Compound; Symmetry; System; Theory; Remark; Result
4H-silicon carbide; -; silicon divacancy (V_Si–V_Si), Si_k–Si_k site pair, M(q = 0) = 2 μ_B, M(q = -1) = 3 μ_B; HISS; "the same atoms are lower as another defect; the spin is unsure; may be a broken-symmetry spin state; this method missed its lab check"; "trap level Et − Ev (-1/0) 2.11 eV; trap depth Ec − Et (-1/0) 1.57 eV"
tetragonal P42/nmc HfO₂ with Al and Nb substituting 3.12% and 3.12% of the cations, respectively; -; stress-free, Hf₃₀AlNbO₆₄ SQS supercell, one configuration; r2SCAN+rVV10; this method missed its lab check; total energy difference with respect to the polar Pca2_1 polymorph 53.6 meV per formula unit
scission of the silicon–oxygen bond in Si(OH)₃-OGe(OH)₃ (a molecular model for the oxide of SiGe) by HF in water; -; plus 3 explicit H2O, etchant conc. 1 M, proceeding associatively; ωB97M-V/SMD//B3LYP-D4; this method missed its lab check; "free energy of activation ΔG_act (25 °C, max. rise from reactants or any prior minimum) 47.8 kJ/mol; log10 of the per-bond transition state theory rate in s⁻¹ at 25 °C in 1 M etchant 4.4; per-bond log_10(k_TST/L mol⁻¹ s⁻¹) at 25 °C in the dilute limit 4.4"
aqueous-phase scission of the silicon–oxygen bond in Si(OSiH₃)F₂-OSiH₃ (a molecular model for SiO₂) by the H₂PO₄⁻ ion; -; plus 3 explicit H2O, etchant conc. 1 M, proceeding associatively; ωB97M-V/C-PCM//B3LYP-D4; "this method missed its lab check; in ωB97M-V/SMD it lies below a neighboring minimum, so is no barrier from that side"; "G_rel of the 1st TS (forming Si–O bond, 25 °C, zero at separated reactants) 22.0 kJ/mol; Gibbs energy ΔG of transition state 3 (hydrogen transfer step) with respect to infinitely separated reactants at 25 °C 34.3 kJ/mol; Gibbs free energy of the fourth transition state (H transfer) relative to the separated reactants at 25 °C 29.2 kJ/mol"
AlHCl/Ir(111) adsorption system; -; -; rev-vdW-DF2; a bond is so stretched that an adsorbate may be little more than its pieces; "net charge of the adsorbed species by Bader analysis 1.18 e; work-function difference between the surface with and without the adsorbate, one adsorbate per 1.03 nm² 0.12 eV; highest-frequency harmonic mode of the adsorbate 2021 1/cm"
Gd-doped wurtzite AlN with Gd on 33.3% of cation sites; -; uniform switching path through layered-hexagonal, (0001) film, ε_biax = -3%, one quasirandom Al₃₂Gd₁₆N₄₈ cell; LDA; -; Ps along c (ΔP/2) 125.7 μC cm⁻²
HfBr₄ on Mo(110) precovered with 0.5 ML O in threefold hollow sites, (2×1) cell; -; molecular adsorption, coverage 0.89 nm⁻²; rev-vdW-DF2; "not checked against measurements; partly dissociated, with a bond stretched by over 18%"; adsorbate binding energy Eb (more negative = stronger binding) -2.74 eV
Si–Si scission by aqueous N(CH₃)₄⁺/OH⁻ in Si(OH)₃-SiH₃ (Si cluster model); -; 3 additional explicit water molecules, 1 M preassociated etchant, associative pathway; r2SCAN-D4/SMD//B3LYP-D4; this method missed its lab check; "free energy of activation ΔG_act (25 °C, max. rise from reactants or any prior minimum) 54.1 kJ/mol; log₁₀(k_TST/s⁻¹) per bond (25 °C, [preassociated etchant] = 1 M) 3.3"
H interstitial in amorphous In-Ga-Zn-O (In:Ga:Zn = 2:1:2); -; -1 charge state, H–Zn bond lengths 1.59 Å and 1.75 Å, shortest H···O distance 2.41 Å; r2SCAN; "a learned potential made the glass; this method's wavenumbers just missed their lab check"; "highest-frequency H vibrational mode (harmonic) 1769 1/cm; net charge on H by Bader partitioning -0.41 e"
In (indium); I4/mmm, #139; structure optimized with r2SCAN; PBEsol + Boltzmann transport with a constant mean free path; not checked against measurements; "[ρ(B) − ρ(0)]/ρ(0) (orbital, B ⊥ J, mean of three axes, Bλ = 100 T nm) 0.84 %; [ρ(B) − ρ(0)]/ρ(0) (orbital, B ⊥ J, mean of three axes, Bλ = 1000 T nm) 18 %; orbital Δρ∥/ρ0 averaged over three axes at Bℓ = 100 T·nm 0.37 %; orbital Δρ∥/ρ0 averaged over three axes at Bℓ = 1000 T·nm 7.2 %"
substrate-free ZrO₂ film 6 cation layers thick, cut parallel to the (001) plane of the tetragonal P42/nmc crystal; -; uncapped and unpassivated, modeled in a 2×1 cell, hkl referred to a 3.6 × 3.6 × 5.2 Å unit cell; r2SCAN+rVV10; not checked against measurements; "mean bond length in cation plane 1 from each surface, averaged over both sides 2.054 Å; mean bond length in cation plane 2 from each surface, averaged over both sides 2.117 Å; mean bond length in cation plane 3 from each surface, averaged over both sides 2.137 Å"
amorphous In-Ga oxide (In:Ga = 1:5); -; Ga atom (bonded to 4 O at 1.82 to 1.87 Å) (the higher in coupling of 2 such), defect-free, quenched sample 1; r2SCAN; "such values missed their lab check; a learned potential made the glass"; "⁷¹Ga quadrupole coupling constant (C_Q) 7.2 MHz; η (EFG) 0.76"
hydrolysis of the Ge–H bond in the germanium cluster model Ge(GeH₃)₃–H in aqueous solution; -; direct pathway with no adduct intermediate, in pure water, 3 extra water molecules treated explicitly; ωB97M-V/SMD//B3LYP-D4; this method missed its lab check; "Eel(reactant complex) − Eel(separated reactants) -25.6 kJ/mol; electronic energy of the transition state relative to the separated reactants (Ge-O forms, Ge-H breaks and 4 H transfers) 157.0 kJ/mol; electronic energy of the product complex relative to the isolated reactants 1.6 kJ/mol"
silicon-I; -; substitutional rhenium impurity, charge state -1, free-carrier scattering neglected, defect concentration 1 × 10²⁰ cm⁻³; r2SCAN + T-matrix and Boltzmann transport; this method missed its lab check on dopants that give free carriers; "lattice thermal conductivity at room temperature with defect scattering from the mass difference only 60.3 W/m-K; lattice thermal conductivity κL at room temperature including only the force-constant perturbation of the defect 129 W/m-K"
substitutional Si on the Sc site at the Σ5 (210)[001] symmetric tilt grain boundary in L1₂-ordered Al₃Sc; -; 1 solute atom per 1.12 nm²; PBEsol; "not checked against measurements; the solute relaxes over 1 Å off that site"; min E_seg vs. substitutional solute in bulk Al₃Sc (E_seg < 0: segregation favored) -1.07 eV
a free-standing (100) film of 6 cation layers cut from brookite (Pbca) TiO2; -; indexed on a 9.2 × 5.4 × 5.1 Å cell, with 1 NH3 taken up on each face per 28 Å² cell; r2SCAN+rVV10; -; [E(slab + n NH₃) − E(bare slab) − n E(NH₃)]/n -1.539 eV
AlN(0001) with 3/4 ML of F (1 ML = one per top-layer Al atom); -; "surface F atom (bonded to Al, and to Al of the adsorbate; 0.1 Å below the adsorbate-free surface's top heavy atom; one of 2 alike) beside reacted AlMe2Cl (split into C2H6Al (on Al and F) and Cl (on Al)), areal coverage of 1.00 per square nanometer"; HSE06 ΔSCF on r2SCAN+rVV10 geometries; "its lab check passed, but had no case like this; the slab has an unscreened polarization field; the slab's own field lowers the top's lines by roughly 0.55 eV against the substrate's; other products may be lower"; F 1s BE (vs. E_vac of the adsorbate-free surface, one-point calibration to experiment) 693.46 eV
thermal ALD of Ru on Ru(0001) from Ru(PhEt)(chd), then (CH3)3CNH2; -; doses: 10 Pa for 2 s then 100 Pa for 10 s, with 5 s purges, PhEt: ethylbenzene, chd: 1,3-cyclohexadiene; a mean-field microkinetic model on rev-vdW-DF2 (worse than guessing on published processes); "this model missed its lab check; the model has no sink for the precursor's carbon, so any that stays limits growth; no growth of Ru, with solid C favoured; that may be false, as this functional puts deposition too far uphill"; "net Ru deposition per ALD cycle at 100 °C 0.00 atoms/nm²; net Ru deposition per ALD cycle at 200 °C 0.00 atoms/nm²; net Ru deposition per ALD cycle at 300 °C 0.00 atoms/nm²; net Ru deposition per ALD cycle at 400 °C 0.00 atoms/nm²"
Cu(CH3N(CH3)CH2CH(CH2)O) adsorbed on Al-terminated θ-CuAl2(001); -; -; RPBE//rev-vdW-DF2; the same calculation in rev-vdW-DF2 missed its lab check; formation energy relative to Cu(s), CH₄(g), H₂O(g), NH₃(g) and H₂(g) 5.18 eV
NiSi; Pnma; Ge on Ni's site; optB86b-vdW on r2SCAN geometries; not checked against measurements; Ge impurity formation energy, referenced to bulk Ge and bulk Ni 3.41 eV
amorphous SiO₂ film surface with an areal OH density of 4.1/nm²; -; imidazole adsorbed, at a gas pressure of 10 Pa, in a 1.45 nm² simulation cell; transition-state theory on rev-vdW-DF2//r2SCAN+rVV10; "not checked against measurements; one patch of a glass that a learned potential made; the slab has a lower form"; lg θeq for molecular adsorption at 250 °C, with no reactions considered -1.1
(CH₃)₂NNH₂* dissociation to CH₃N(CH₂)NH₂* + H* at the (111) surface of copper; -; -; rev-vdW-DF2; not checked against measurements; energy of reaction with all species adsorbed separately 0.58 eV
BaSn₃; P6₃/mmc, #194; structure optimized with r2SCAN; LAK + Boltzmann transport with a constant mean free path; not checked against measurements; "[ρ(B) − ρ(0)]/ρ(0) (orbital, B ⊥ J, mean of three axes, Bλ = 100 T nm) 3.0 %; [ρ(B) − ρ(0)]/ρ(0) (orbital, B ⊥ J, mean of three axes, Bλ = 1000 T nm) 60 %; orbital Δρ∥/ρ0 averaged over three axes at Bℓ = 100 T·nm 1.5 %; orbital Δρ∥/ρ0 averaged over three axes at Bℓ = 1000 T·nm 24 %"
amorphous mixed oxide of indium, gallium and zinc in the atomic proportions 4:2:3; -; "O atom (bonded to 2 Ga and 1 Zn; to 1 In, 2 Ga and 1 Zn without the defect; 2.89 Å from the defect) at interstitial H (charge +1; as a hydroxyl; nearest metals Zn at 2.3 Å, In at 2.4 Å, Ga at 2.5 Å, Zn at 2.7 Å and In at 3.0 Å)"; LAK on r2SCAN geometries; "such values missed their lab check; a learned potential made the glass; includes a lasting rearrangement of the glass"; C_Q(¹⁷O) 2.93 MHz
alpha-Al2O3; R-3c; vacancy of Al, net spin 2 μB at charge -1 and 1 μB at charge -2, in a metastable form at charge -1; HISS; -; "ΔQ (-1/-2) 1.61 amu^½ Å; max. atomic displacement, -1/-2 0.19 Å"
1.85 at.% Te-substituted Si (Fd-3m, impurity density 9.2×10²⁰ cm⁻³); -; regularly spaced neutral dopants, constrained to the pristine r2SCAN cell, no SO coupling; TASK on r2SCAN geometries; "not checked against measurements; the mass is rough, as the band is strongly mixed"; ratio of doped to pristine band group velocity at the Fermi level, with supercell folding corrected for 0.87
Lu-doped wurtzite Al₀.₆₇Sc₀.₃₃N with Lu on 2.08% of cation sites; -; zero stress, single Al₃₁Sc₁₆LuN₄₈ SQS, lowest-energy unconstrained switching path found, 48 f.u. reversed; HSE06 on r2SCAN+rVV10 geometries; not checked against measurements; energy barrier for polarization reversal 60.2 meV per formula unit
thermal ALD of MoSi2 on Si-terminated tetragonal MoSi2(112) from Mo(N(CH3)2)4, then Si2H6; -; doses: 10 Pa for 2 s then 100 Pa for 10 s, with 5 s purges; a mean-field microkinetic model on RPBE//rev-vdW-DF2 (worse than guessing on published processes); "this model missed its lab check; growth from the precursor alone may be false; the model has no sink for the precursor's carbon, so any that stays limits growth; saturation is unsure, as dense layers rebuild the surface; no growth of MoSi2; that may be false, as this functional puts deposition too far uphill"; "net Mo deposition per ALD cycle at 400 °C 0.00 atoms/nm²; net Si deposition per ALD cycle at 400 °C 0.00 atoms/nm²"
bare W(110); -; "C atom (in C8H24N4Ta; bonded to 3 H and N; C-N 1.47 Å; one of 6 alike) of reacted Ta(NMe2)5 (split into C8H24N4Ta (on W) and C2H6N (on W)), coverage 0.88 per nm²"; RPBE ΔSCF on r2SCAN+rVV10 geometries; "its lab check passed, but had no case like this; other products may be lower"; C 1s core-level binding energy relative to EF (calibrated against one experimental peak) 285.29 eV
an O vacancy with added H near the interface of amorphous Al2O3 on bixbyite In2O3(001); -; 7.3 Å into the bixbyite In2O3 from interface 1; HSE06; "one site in one model; not checked against measurements"; binding energy (positive if bound) relative to interstitial H 7.3 Å into the bixbyite In2O3 (Fermi level at the CBM of bixbyite In2O3) 0.35 eV
Rh₃Y; P6₃/mmc, #194; structure optimized with r2SCAN; HSE06 + Boltzmann transport with a constant mean free path; the same calculation in r2SCAN missed its lab check; "weak-field ordinary Hall coefficient at 295 K with the magnetic field along the a axis -1.59 ×10⁻¹⁰ m³/C; normal Hall coefficient at 295 K in a weak magnetic field parallel to c (negative for n-type conduction) 2.89 ×10⁻¹⁰ m³/C; ordinary Hall coefficient R0 in the weak-field limit at 295 K, averaged over directions (negative for electron-like carriers) -0.097 ×10⁻¹⁰ m³/C"
zinc-blende SiC (3C, F-43m) with 6.25% Sb substitution on the C sublattice (3.0×10²¹ dopants/cm³); -; periodically repeated neutral dopants, lattice constants fixed at the undoped r2SCAN values; r2SCAN; the same calculation in HSE06 missed its lab check; spin–orbit coupling (SOC) correction to the optical mass for rigid-band filling of the pure host to the same electron density 0.0 %